Computed values

| compound | symmetry | case | expt. | theory | remark | result |
|---|---|---|---|---|---|---|
| alpha-AlH<sub>3</sub> | - | at 20 GPa | - | PBEsol | - | relative change in volume ΔV/V<sub>0</sub> -23.97 % |
| ZnS | P6<sub>3</sub>mc | +2.25% uniaxial strain along [1-100], other dimensions held | unstrained ZnS (phase not stated): hole mass 0.59 m_e | PBEsol | - | hole eff. mass (directional harmonic avg.) 0.515 m_0; E<sub>strained</sub> − E<sub>unstrained</sub> 3.355 meV per atom; uniaxial stress (tension positive) 2.876 GPa |
| Bi<sub>2</sub>RaO<sub>6</sub> | P-31m | - | - | HSE06 | - | volume 18.0 Å^3/atom |
| Ru<sub>4</sub>Fe<sub>5</sub>Si<sub>3</sub> | Imm2 | - | - | HSE06 | - | magnetic moment per atom 1.35 μB per atom |
| InZr<sub>2</sub>N MAX phase | - | +0.5% uniaxial strain along [0001] | - | MGGAC | - | density of electronic states g(E) within roughly 0.2 eV on either side of the Fermi level 0.400 states/eV per atom |
| Co<sub>3</sub>NiPt<sub>2</sub> | C2/m | - | - | rVV10 | doubtful: it includes the strain energy of another functional's geometry | formation energy from the elements 0.01 eV per atom |
| BaSbAs | P2<sub>1</sub>/m | - | - | PBEsol | - | volume 31.2 Å^3/atom |
| Sn<sub>2</sub>ZrS<sub>6</sub> | P-31m | P-31m order with 67% unlike pairs | - | HSE06+D3 | - | unit cell dimension a 6.349 Å; lattice parameter c 6.117 Å; ρ<sub>calc</sub> 4.051 g/cc; ⟨d<sub>NN</sub>⟩ 2.559 Å |
| C6H6BFO2 | P21/c | +2% biaxial strain in the (010) plane, other dimensions held | - | rVV10 | - | E<sub>strained</sub> − E<sub>unstrained</sub> 0.887 meV per atom; average in-plane stress (tensile positive) 0.693 GPa |
| β-SnS | - | - | SnS (Pnma): formation enthalpy -100.42 kJ/mol, or -0.52039 eV/atom (298 K) | r2SCAN | doubtful: it includes the strain energy of another functional's geometry | formation energy from the elements -0.48 eV per atom |
| TiBiF<sub>6</sub> | R-3 | - | - | SCAN+rVV10 | - | density of electronic states g(E) within roughly 0.2 eV on either side of the Fermi level 0.643 states/eV per atom; spin polarization P close to the Fermi level 100 %; largest on-site spin moment 0.894 μ_B |
| LiICl2 | P63/mmc | at 2 GPa | - | N12-SX | - | electron band mass 0.52 m_0 |